DFT results

Task: estimate the RPBE result for the (111) surface of L12 Pt3Zn (Pm-3m).
Answer: H adsorption energy (RPBE) -0.33 eV, S adsorption energy (RPBE) -1.22 eV and RPBE adsorption energy difference E_ads(H) − E_ads(S) 0.89 eV

Task: estimate the r²SCAN-L result for NiCu12Ga3 (P6_3/mmc, #194).
Answer: magnetic moment 0.00 μB/atom

Q: What does r²SCAN+rVV10 give for As2S5 (Fdd2, #43)?
A: The shear modulus of elasticity is 7 GPa and the Young's modulus (Y) is 17 GPa.

Task: estimate the r²SCAN+rVV10 result for TlY2Cl7 (P21/c).
Answer: K0 25 GPa

Task: estimate the r²SCAN result for CoOs2Au2Al4 (Cmcm).
Answer: magnetic moment 0.00 μB/atom

Task: estimate the HSEsol result for SrBe3O4 (P-62c, #190).
Answer: magnetic moment 0.00 μB/atom

Q: What does the study of adsorption in HSE06+D4 (starting from r²SCAN+rVV10's structures) give for a (010) slab of CsTbMnS3 (Cmcm, #63)?
A: The CO adsorption energy (HSE06+D4) is -0.21 eV.

Task: estimate the r²SCAN result for Ba2ZnPoO6 (Fm-3m, #225).
Answer: magnetic moment 0.00 μB/atom

Task: estimate the r²SCAN result for Pd2Cu8AgAu13 (Cmm2).
Answer: density ρ 15.32 g/cc, energy above the convex hull of competing phases 5 meV/atom, crystal binding energy relative to isolated atoms 3.69 eV per atom and total DOS at the Fermi energy 0.24 per eV per atom

Task: estimate the r²SCAN+rVV10 result for ordered Ge0.5Si0.5Se2 (P-42m, #111).
Answer: cell volume per atom 25.4 Å^3/atom

Task: estimate the r²SCAN result for Ni3PdAu2 (C2/m, #12).
Answer: enthalpy of formation 0.11 eV per atom

Q: What does HSE give for Na2Ba3HgPo2Te2 (R-3m, #166)?
A: The calculated smallest direct gap is 1.99 eV.

Q: What does r²SCAN give for TiNi (Pnma, #62)?
A: The shear modulus of elasticity is 42 GPa and the Young's modulus (Y) is 116 GPa.
In experiments on TiNi (austenite, Pm-3m), the Young's modulus is 83 GPa (approximate). In experiments on TiNi (phase not stated), the shear modulus is 27 GPa (parent (austenite) phase).

Q: What does r²SCAN give for CuBe3AlO5 (P3m1, #156)?
A: The calculated band-gap energy is 2.71 eV.

Task: estimate the r²SCAN result for LaAc2V2N6 (P4/nmm).
Answer: shear modulus of elasticity 80 GPa and Young's modulus (Y) 204 GPa

Task: estimate the r²SCAN result for BaLaW2ON5 (Cm).
Answer: cell volume per atom 13.6 Å^3/atom